Formula & System & Functional & Remark & Result \\
\hline
reaction Ir(CH2CHCHCH2)(Cp)* + O* → Ir(CH2CHCHCH)(Cp)* + OH* on Ir(100) & - & RPBE//rev-vdW-DF2 & the path may rise further; a lower path, on which other bonds change too, may exist; only an estimate, as no saddle converged & activation energy relative to the separately adsorbed reactants 0.47 eV \\
the reaction Ru(CH3)Cp(CO)2* + H* → Ru(CH3)(CO)2* + CpH* on Ru(0001) precovered with 10.1 H per nm² & 1.59 nm² cell & RPBE//rev-vdW-DF2 & the layer rearranges into a higher form than its reference, and a lower one may exist; the search may have missed a lower arrangement of the layer; the path may rise further; only an estimate, as no saddle converged & activation energy relative to the separately adsorbed reactants 2.75 eV \\
Al(CH$_{3}$)$_{3}$(a) + MoF$_{5}$(a) → Al(CH$_{3}$)$_{3}$F(a) + MoF$_{4}$(a) on a Mo(110) surface & - & optB88-vdW//rev-vdW-DF2 & the same calculation in rev-vdW-DF2 missed its lab check; only an estimate, as no saddle converged; further bonds break past the saddle & activation energy relative to the separately adsorbed reactants 0.72 eV \\
the reaction Al(C2H5)3Br* + ZrBr3* → Al(C2H5)2Br* + Zr(C2H5)Br3* on Al-terminated D023-ZrAl3(110) & - & RPBE//rev-vdW-DF2 & - & activation energy relative to the separately adsorbed reactants 0.73 eV \\
Ni(tmeda)Cl$_{2}$(ads) + Al(CH$_{3}$)$_{2}$Cl(ads) → Ni(tmeda)Cl(ads) + Al(CH$_{3}$)$_{2}$Cl$_{2}$(ads) on Ni$_{2}$Al$_{3}$(10-11) with Al termination & tmeda: tetramethylethylenediamine & RPBE//rev-vdW-DF2 & only an estimate, as no saddle converged; further bonds break past the saddle & activation energy relative to the separately adsorbed reactants 0.62 eV \\
reaction SiCl* + H* → HCl* + Si* on Si/Ti-terminated Ti5Si3(0001) & - & r²SCAN+rVV10//rev-vdW-DF2 & the same calculation in rev-vdW-DF2 missed its lab check; run without spin, with rev-vdW-DF2's change with spin added; the program warned about an electronic state; only an estimate, as no saddle converged & activation energy relative to the separately adsorbed reactants 2.34 eV \\
the reaction Al(C2H5)3* + CuCl* → Al(C2H5)3Cl* + Cu* on Al/Cu-terminated η2-CuAl(001) (axes b < c < a) & - & rev-vdW-DF2 & this method missed its lab check; only an estimate, as no saddle converged & activation energy relative to the separately adsorbed reactants 0.77 eV \\
MoBr$_{4}$* + Si* → MoBr$_{3}$* + SiBr* on Si-terminated tetragonal MoSi$_{2}$(112) with a Si precoverage of 16.9 per nm² & simulation cell of 1.24 nm² in the surface plane & optB88-vdW//rev-vdW-DF2 & the same calculation in rev-vdW-DF2 missed its lab check on clean surfaces' barriers; the surface itself rearranges; the layer rearranges into a lower form than its reference; an adsorbed state may be short-lived; the layer has a lower arrangement that the search missed & activation energy relative to the separately adsorbed reactants 0.35 eV \\
reaction Al(CH3)* + H* → Al* + CH4* on Al/Cu-terminated θ-CuAl2(101) & - & r²SCAN+rVV10//rev-vdW-DF2 & the same calculation in rev-vdW-DF2 missed its lab check & activation energy relative to the separately adsorbed reactants 1.76 eV \\
the reaction SiH4* + F* → SiH3* + HF* on Si-terminated TaSi2(10-12) precovered with 15.7 F per nm² & 1.53 nm² cell & RPBE//rev-vdW-DF2 & the surface itself rearranges; the layer rearranges into a lower form than its reference; an adsorbed state may be short-lived; it may split as it lands; the layer rearranges into a higher form than its reference, and a lower one may exist; the layer has a lower arrangement that the search missed; the search may have missed a lower arrangement of the layer; may include a further rebuilding of the surface; a lower path, on which other bonds change too, may exist & activation energy relative to the separately adsorbed reactants 3.22 eV \\
the reaction NiCp2* + O* → Ni(Cp)* + cyclo[CH(O)CHCHCHCH]* on Ni(111) & - & RPBE//rev-vdW-DF2 & the program warned about an electronic state; the path may rise further; a lower path, on which other bonds change too, may exist; only an estimate, as no saddle converged & activation energy relative to the separately adsorbed reactants 0.30 eV \\
reaction Ti(CH3)2Cp2* + H* → Ti(CH3)Cp2* + CH4* on Si-terminated C49-TiSi2(021) (axes a < c < b) & - & optB88-vdW//rev-vdW-DF2 & the same calculation in rev-vdW-DF2 missed its lab check; the saddle is only one stage's, and another may be higher; the barrier may be far too high, as the path may not begin at the reactant's lowest pose; DFT didn't follow the whole path & activation energy relative to the separately adsorbed reactants 1.37 eV \\
reaction Rh(acac)(cod)* + O* → Rh(cyclo[CCH2CH2CHCHCH2CH2CH])(acac)* + OH* on Rh(211) & acac: acetylacetonate, cod: 1,5-cyclooctadiene & rev-vdW-DF2 & this method missed its lab check & activation energy relative to the separately adsorbed reactants 1.27 eV \\
the reaction Si3H8* + Br* → SiH3SiH2SiH2* + HBr* on Si-terminated tetragonal WSi2(112) precovered with 6.4 Br per nm² & 1.24 nm² cell & RPBE//rev-vdW-DF2 & the surface itself rearranges; the layer rearranges into a higher form than its reference, and a lower one may exist; the layer has a lower arrangement that the search missed; the barrier may be too high, as the path starts above the reactants' lowest state & activation energy relative to the separately adsorbed reactants 2.96 eV \\
the reaction Si2H6* + Cl* → SiH3SiH2* + HCl* on Ni/Si-terminated NiSi(010) (axes b < a < c) & - & optB88-vdW//rev-vdW-DF2 & the same calculation in rev-vdW-DF2 missed its lab check; an adsorbate has partly split; the barrier may be far too high, as the path may not begin at the reactant's lowest pose & activation energy relative to the separately adsorbed reactants 1.32 eV \\
the reaction Co(tmeda)Cl2* + Si(CH3)3* → Co(tmeda)Cl* + SiCl(CH3)3* on Co(0001) & tmeda: tetramethylethylenediamine & optB88-vdW//rev-vdW-DF2 & the same calculation in rev-vdW-DF2 missed its lab check; a bond is so stretched that an adsorbate may be little more than its pieces; the barrier may be far too high, as the path may not begin at the reactant's lowest pose; the path may not begin at the reactant's pose; only an estimate, as no saddle converged & activation energy relative to the separately adsorbed reactants 1.78 eV \\
surface reaction Ti(CH$_{3}$)Cl$_{3}$* + H* ⟶ Ti(CH$_{3}$)Cl$_{2}$* + HCl* on the N/Ti-terminated TiN(100) slab & - & RPBE//rev-vdW-DF2 & freeing the products takes more than this barrier; the path's real top is probably higher; only an estimate, as no saddle converged; a reactant or product has no intact minimum & activation energy relative to the separately adsorbed reactants 1.91 eV \\
the reaction Hf(NH)I4* + H* → Hf(NH)I3* + HI* on Hf/N-terminated HfN(100) & - & r²SCAN+rVV10//rev-vdW-DF2 & the same calculation in rev-vdW-DF2 missed its lab check; a much lower path may exist; the path's real top is probably higher; only an estimate, as no saddle converged; a reactant or product has no intact minimum & activation energy relative to the separately adsorbed reactants 2.50 eV \\
reaction Al(CH$_{3}$)$_{3}$* + Ti(CH$_{3}$)Cl$_{3}$* → Al(CH$_{3}$)$_{3}$Cl* + Ti(CH$_{3}$)Cl$_{2}$* on the Al-terminated Al$_{3}$Ti(110) surface & - & rev-vdW-DF2 & this method missed its lab check; the program warned about an electronic state; only an estimate, as no saddle converged; further bonds break past the saddle & activation energy relative to the separately adsorbed reactants 1.42 eV \\
H$_{2}$* + Cl* → HCl* + H* on Al$_{3}$Sc(111) (Al/Sc termination, precovered with 8.6 Cl per nm²) & simulation cell of 1.16 nm² in the surface plane & optB88-vdW//rev-vdW-DF2 & the same calculation in rev-vdW-DF2 missed its lab check on clean surfaces' barriers & activation energy relative to the separately adsorbed reactants 1.40 eV; E$_{TS}$ − E(separately adsorbed products) 0.52 eV \\
the reaction WBr5* + B* → WBr4* + BBr* on W(110) & - & optB88-vdW//rev-vdW-DF2 & the same calculation in rev-vdW-DF2 missed its lab check; close to its periodic image, so may depend on the cell's size; the path's real top is probably higher; only an estimate, as no saddle converged; further bonds break past the saddle & activation energy relative to the separately adsorbed reactants 0.41 eV \\
Langmuir–Hinshelwood step acac(a) + H$_{2}$O(a) → Hacac(a) + OH(a) over Cu(111) & Hacac: acetylacetone (enol), acac: acetylacetonate & r²SCAN+rVV10//rev-vdW-DF2 & the same calculation in rev-vdW-DF2 missed its lab check; a lower minimum lies just before the saddle & activation energy relative to the separately adsorbed reactants 0.11 eV \\
*CH$_{2}$CH(CH$_{2}$)O + *O → *CH$_{2}$CH(CH)O + *OH on Pt(111) & - & optB88-vdW//rev-vdW-DF2 & the same calculation in rev-vdW-DF2 missed its lab check & activation energy relative to the separately adsorbed reactants 1.41 eV \\
the reaction Al(CH3)2* + NiCl2* → Al(CH3)2Cl* + NiCl* on Al-terminated NiAl(100) & - & RPBE//rev-vdW-DF2 & close to its periodic image, so may depend on the cell's size; further bonds break past the saddle & activation energy relative to the separately adsorbed reactants 0.55 eV \\